tetragonal Al8Si [I4/mmm, tetragonal] | DFT-PBEsol | calculated E_gap 0.0 eV
TiCu2 [P6/mmm], (10-10) surface, 3.6 Å film | DFT (r2SCAN) | density of states within about 0.2 eV of the Fermi energy 1.340 states/eV per atom